First-principles data

1. (100)-oriented tetragonal CuP2Pd7 surface (I4/mmm), t_film = 3.9 Å: LDA electron work function 5.04 eV